Calculated properties

With LAK on r2SCAN geometries, we obtain for β-phase Ga2O3 (C2/m) at a doping level of 3.2×10²¹ cm⁻³ (Re substituting for 8.33% of the Ga atoms) (periodic supercell, dopant charge state q = 0, site next to 6 O, undoped r2SCAN cell parameters, SOC not included) (remark: not checked against measurements; the band is ill-defined, so it's taken as rigid; dopant states pin the Fermi level, so the carrier count is an estimate) a Fermi level relative to the conduction band minimum of 0.551 eV.
With r2SCAN on r2SCAN+rVV10 geometries, we obtain for the reaction Ta-N + H2 → Ta-H + H-N of one molecule with one Ta-N bond in amorphous Ta3N5 (at one 2.18 Å bond picked as typical, with the attacked Ta bonded to 6 N, and the leaving N to 3 Ta at angles of 92° and 95° to the bond) (remark: barely checked against measurements; a learned potential made the glass; probably about 0.2 eV too low, to judge by coupled cluster on molecules; the search is unsure in glasses with a metal; includes the molecule's move from another atom, where it may react more easily; the attacked bond doesn't fully break) an E_a (from the molecule's lowest state next to the bond) of 0.61 eV.
With hybrid DFT (HSE06), we obtain for Mo(Hf) in 1T-HfS2 (P-3m1, No. 164) (remark: less sure for a partly filled d or f shell) a (+/0) CTL above the VBM of 0.27 eV and a (+/0) CTL below the CBM of 1.59 eV.
Calculations on the Se(As)–H(i) pair in GaAs (charge +1, spin 1/2, about C3v symmetry, nucleus: Ga with 1 H at 1.69 Å and 3 As at 2.42 Å, 3.45 Å from the atom with the most spin) with r2SCAN on HSE06 geometries (remark: this charge is never the stable one; the isotropic part lacks core polarization; in a test radical the isotropic part was over 25% off the all-electron value) yield a ⁶⁹Ga isotropic hyperfine coupling of 347 MHz and a ⁶⁹Ga anisotropic hyperfine parameter b (A∥ = a + 2b) of 79.8 MHz.
Calculations on the Sc(Al)–Y(Al) pair in AlN (charge 0, atom: N with 2 Al at 1.84 Å, 1 Sc at 2.04 Å and 1 Y at 2.16 Å, 2.0 Å from the defect) with DFT (r2SCAN) yield a ground-state Bader charge of N of -2.12 e and a defect-induced change in the Bader charge on nitrogen of 0.28 e.
With PW6B95-D3(BJ)//ωB97X-D3(BJ), we obtain for the homogeneous gas-phase protolytic reaction between HfI4 and CH3CH2OH producing Hf(CH3CH2O)I3 and HI (remark: the same calculation in ωB97M-V missed its lab check on activation energies) a Δ‡H at 298 K (singlet PES, referenced to separated reactants) of -0.7 kJ mol⁻¹.
Calculations on La,Sc-codoped t-ZrO2 (P42/nmc) with 6.25% La and 6.25% Sc on the cation sublattice and 3.12% of O sites vacant for charge compensation (no applied stress, one SQS realization with cell contents Zr28La2Sc2O62) with r2SCAN+rVV10 (remark: the tetragonal cell is distorted, and is tetragonal only on average) yield a crystal volume per cation-sublattice site of 33.99 Å³.
Calculations on an In atom (bonded to 4 O and 1 H; to 5 O without the defect; 1.96 Å from the defect) at interstitial H (charge -1; as H on metal; nearest metals In at 1.9 Å, In at 2.0 Å, In at 2.9 Å, In at 3.3 Å and In at 3.4 Å) in am-In2O3 with DFT (r2SCAN) (remark: not checked against measurements; a learned potential made the glass; the structure isn't a minimum in HSE06; usually not the lowest form at this charge; without the cell's charged background, about 0.2 eV higher per unit of positive charge; with the core hole its sign may differ) yield an In 1s XPS binding energy shift (initial-state approximation) referenced to the mean of all In sites in the defect-free film of 0.10 eV and an In 1s binding energy shift in the initial-state approximation, relative to the same atom without the defect of -0.25 eV.
With transition-state theory on r2SCAN+rVV10, we obtain for the reaction Hf-O + H2S → Hf-SH + H-O of one molecule with one Hf-O bond in amorphous HfSiO4 (at one 2.07 Å bond picked as typical, with the attacked Hf bonded to 6 O, and the leaving O to 1 Si and 2 Hf at angles of 100° and 141° to the bond) (remark: not checked against measurements; a learned potential made the glass; may be several orders of magnitude too high; the search is unsure in glasses with a metal; the attacked bond doesn't fully break; no tunnelling or back reaction) a common logarithm of the rate constant in s⁻¹ at T = 25 °C, given a molecule neighboring the bond of 3.7 and a base-10 logarithm of the per-bond reaction rate in s⁻¹ under equilibrium with the gas phase (p = 1 bar, T = 25 °C) of -26.3.
Calculations on an unsupported 6-cation-layer (001) slab cleaved from ferroelectric o-ZrO2 (Pca21) (polar axis c, 1×2 cell, with 2 × (OH⁻ added on the positive face and H⁺ added on the negative face), doped with 1 N for O and 1 F for O per 53 Å² cell, dopants in the outermost cation layer at the polarization's negative face) with r2SCAN on r2SCAN+rVV10 geometries (remark: the same calculation in r2SCAN+rVV10 missed its lab check) yield an energy change on dopant segregation from the middle of the slab (negative if energetically preferred) of -1.515 eV per N.
With rev-vdW-DF2, we obtain for the reaction Cu(hfac)(vtms)* → Cu(vtms)* + hfac* on Al/Cu-terminated θ-CuAl2(101) (hfac: hexafluoroacetylacetonate, vtms: vinyltrimethylsilane, SiC5H12) (remark: this method missed its lab check) an activation energy from the adsorbed reactant of 0.07 eV and a transition-state energy relative to the gas-phase reactant of -2.08 eV.
With DFT (r2SCAN), we obtain for Au(Hf) in ordered Hf0.5Zr0.5O2 (Pc, No. 7) (total magnetic moment 1 μB for q = -4 and 0 μB for q = -5, metastable configuration at q = -4) (remark: one charge is never the lowest (negative U); it has rearranged away from the named sites; an unsure charge correction; the host also self-traps holes; such energies were too low in their lab check) a vertical optical emission energy, defect to valence band, charge -5 before capture of 1.82 eV and an optical ionization energy (vertical) for hole detrapping from charge -4 of 3.87 eV.
Calculations on the aqueous oxidation of the Ge-Si bond of Ge(SiH3)(OH)F-SiH3 (a cluster model of SiGe) by H2O2 (3 further explicit waters, etchant at 1 mol/L, multistep oxidation) with ωB97M-V/SMD//B3LYP-D4 (remark: this method missed its lab check; the change with temperature is unreliable; rough, as its top isn't a saddle; ωB97M-V's barriers for Ge and SiGe are far above those from measured etch rates) yield a Gibbs free energy barrier at 80 °C (largest rise from the reactants or any preceding minimum) of 84.5 kJ mol⁻¹ and a log₁₀(k_TST/s⁻¹) per bond (80 °C, [etchant] = 1 M) of 0.4.
Calculations on dissociative ionization of gaseous (SiCl3)2O by electron impact to give rearranged SiCl3OSiCl2⁺, neutral Cl and 2 outgoing electrons (parent molecule: hexachlorodisiloxane) with CCSD(T)//ωB97X-D3(BJ) (remark: not checked against measurements) yield a thermodynamic energy threshold E_thr at 0 K of 11.97 eV.
Calculations on a surface Ta atom (bonded to 5 N, and to O of the adsorbate; 0.1 Å below the adsorbate-free surface's top heavy atom; one of 4 alike) beside intact adsorbed RuO4 on clean, distorted cubic TaN(100) surface (0.65 nm⁻² coverage) with r2SCAN ΔSCF on r2SCAN+rVV10 geometries (remark: its lab check passed, but had no case like this; the thin slab distorts; the surface is metastable, as it has a lower form; partly dissociated, with a bond stretched by over 18%; may be in another magnetic state; the slab is probably too thin, so it may be 0.4 eV off; a bond of the surface opens) yield a Ta 4f7/2 core-level shift with respect to the substrate line of 0.44 eV, a ΔBE_initial(Ta 4f7/2) vs. substrate peak of -0.02 eV and a relaxation contribution to the Ta 4f7/2 chemical shift with respect to the substrate peak of 0.46 eV.
With HISS + one-dimensional multiphonon theory with HSE06 coupling, we obtain for the Au(Si)–O(i) pair in Si (spin-polarized, total moment 1 μB at charge state 0 and 0 μB at charge state -1) (remark: from an extrapolated curve; other routes probably dominate; such values missed their lab check badly, and real capture can be far faster) a hole-capture cross section of the -1 charge state at 300 K, direct multiphonon process of 4e-24 cm².
With ωB97M-V//ωB97X-D3(BJ), we obtain for gaseous Co(SiCl3)Cl (remark: a ground state's spin is unsure) an E(S = 1/2) − E(S = 3/2) of 25.4 kJ mol⁻¹.
With DFT (PBEsol), we obtain for the band of the skeletal bend at N bonded to two C and two W (mixed with the rock of CH3 bonded to N; symmetric W-N stretch of N bonded to two C and two W; the higher in wavenumber of 2 such; one mode per cell) at the reacting site after the step SiMe3(NMe2) → SiMe3* + NMe2* on W(110), with half a layer of O in threefold hollows (2×1) (1.1 nm² cell) (remark: not checked against measurements; the product may have lower forms) an infrared intensity per cell for polarization perpendicular to the surface of 0.2 km/mol.
With DFT (r2SCAN), we obtain for an O atom (bonded to 2 In and 1 Zn; 3.55 Å from the defect) at interstitial H (charge -1; as a hydroxyl; nearest metals Zn at 2.6 Å, Zn at 2.6 Å, In at 2.6 Å, In at 2.6 Å and Ga at 2.7 Å) in amorphous indium gallium zinc oxide with an atomic ratio of In:Ga:Zn = 5:1:3 (remark: not checked against measurements; a learned potential made the glass; metals trap two of the electrons, and in HSE06 such forms are almost never as stable as charge +1; includes a lasting rearrangement of the glass; without the cell's charged background, about 0.2 eV higher per unit of positive charge; with the core hole its sign may differ) an O 1s XPS binding energy shift (initial-state approximation) referenced to the mean of all O sites in the defect-free film of 0.05 eV and an O 1s binding energy shift in the initial-state approximation, relative to the same atom without the defect of -0.07 eV.
Calculations on interstitial-type H defect near the boundary of non-crystalline ZrO2 on non-crystalline Al2O3 (depth of 0.3 Å in amorphous Al2O3 from interface 2, 1 O neighbor(s) in charge state +1, 2 Zr neighbor(s) in charge state -1) with hybrid DFT (HSE06) (remark: one site in one model; shallow levels aren't counted) yield an energetically favored charge state with the Fermi level at the top of the valence band of amorphous ZrO2 of 1 e and a stable defect charge for the Fermi level at the bottom of the conduction band of amorphous ZrO2 of -1 e.
Calculations on Zr on Y's site next to Zr on Y's site in cubic Y2O3 (Ia-3) (charge -1, spin 1/2, on the Y site with 6 O at a mean 2.28 Å and the Y site with 6 O at a mean 2.28 Å, about C1 symmetry, nucleus: O with 1 Zr at 2.16 Å and 3 Y at 2.25 to 2.32 Å, 2.16 Å from the atom with the most spin) with hybrid DFT (HSE06) yield a ¹⁷O principal hyperfine coupling constant (smallest in magnitude) of -2.90 MHz, a ¹⁷O principal hyperfine coupling constant (middle by magnitude) of -2.97 MHz, a ¹⁷O principal hyperfine coupling constant (largest in magnitude) of -13.9 MHz and an A_iso^core(¹⁷O) of 1.85 MHz.
With PBEsol ΔSCF on r2SCAN+rVV10 geometries, we obtain for an O atom (bonded to H and C, and to Al of the surface) of intact adsorbed acetic acid on clean α-Al2O3(1-102) (0.82 nm⁻² coverage) (remark: at best metastable, as a reacted form is lower) a binding energy E_b of the oxygen 1s level with respect to the vacuum level of the surface without adsorbates (calibrated to one measured line) of 538.57 eV and an O 1s core-level shift with respect to the substrate line of 2.44 eV.
Calculations on a Ga atom (bonded to 5 O; 3.77 Å from the defect) at an O vacancy holding two H (charge +2; as one H on metal and a hydroxyl; the missing O was bonded to 3 Ga; nearest metals Ga at 1.8 Å, Ga at 1.8 Å, Ga at 2.3 Å, Ga at 2.9 Å and Ga at 3.3 Å) in am-Ga2O3 with HSE06 on r2SCAN geometries (remark: such values missed their lab check; a learned potential made the glass) yield a C_Q (e²qQ/h) of ⁷¹Ga of -11.1 MHz.
Calculations on MgZnO2 (Pmc21) with 6.25% of the O sites occupied by H (2.6×10²¹ cm⁻³) (ordered alloy, periodic array of neutral dopants, site beside 2 Mg and 2 Zn, at the undoped r2SCAN lattice, site symmetry m, no spin-orbit coupling) with HSE06 on r2SCAN geometries (remark: not checked against measurements) yield a theoretical E_C − E_V of the undoped host of 3.845 eV.